Simulation summary

According to PBEsol, diffusion of the interstitial C along the coincidence interface of tetragonal MoSi2(110) with Ta-terminated WC-type TaN(0001) (domain-matched at 4:9 surface unit cells, 0.1° twist, TaN carrying strains of 2.8% and 2.5%) (remark: the same calculation in r2SCAN missed its lab check; an idealized interface) has a ΔE_seg (reference: same defect in bulk MoSi2, negative = segregation favored) of -3.94 eV.